Computed values

| Formula | System | Functional | Remark | Core-level Ru 3d5/2 binding energy (from the Fermi level, calibrated to one measured line) [eV] | Core-level Ru 3d5/2 binding-energy shift (relative to the substrate's own line) [eV] |
|---|---|---|---|---|---|
| Ru(0001) surface with a monolayer of hydrogen adsorbed at fcc hollow sites | surface Ru atom (bonded to 2 H and 9 Ru, and to Br of the adsorbate; level with the adsorbate-free surface's top heavy atom; one of 3 alike) beside adsorbed atomic Br, coverage = 0.99/nm2 | RPBE ΔSCF on r2SCAN+rVV10 geometries | a bond of the surface opens | 279.85 | -0.14 |